Calculated properties

| crystal | case | functional | remark | result |
|---|---|---|---|---|
| missing oxygen atom with 2 added hydrogen atoms near the GaN(0001)/Al₂O₃ interface | 4.8 Å into the amorphous Al2O3 from interface 1, the Ga face, (0001), of GaN against Al2O3 | r2SCAN | one site in one model; a lower state of another sort isn't counted; a lower structure may be missing; not checked against measurements | energy change upon passivation, with atoms supplied by or released as H₂ molecules and the Fermi energy at the center of the GaN bandgap (negative when exothermic) -1.33 eV |
| C on Si's site with added H near the interface of SiO2 on 4H-SiC(11-20) | 6.8 Å into the 4H-SiC from interface 1 | r2SCAN | one site in one model; not checked against measurements | defect passivation energy (products minus reactants) for a molecular H₂ reservoir, with E_F midway between the VBM and CBM of 4H-SiC 0.56 eV |